| formula | symmetry | case | theory | longitudinal sound speed in the polycrystalline material [km/s] | transverse elastic wave velocity in the polycrystal [km/s] | Debye temperature from elastic constants [K] |
|---|---|---|---|---|---|---|
| cubic Sc-Ag-Zn compound ScAgZn2 | Fm-3m, No. 225 | - | SevenNet-l3i5 (machine-learned potential) | 3.905 | 1.539 | 201.9 |
| cubic Mn-Pt-Sn compound MnPtSn | F-43m, No. 216 | in the UPtSn lattice | MACE-MPA-0 (machine-learned potential) | 2.920 | 1.800 | 202.7 |
| cubic ordered HgS0.25Te0.75 | P-43m, No. 215 | - | Stillinger-Weber (force field) | 2.915 | 1.405 | 149.1 |
| MgZn3Po4 | P-43m | - | GGA-PBEsol | 2.928 | 1.458 | 152.8 |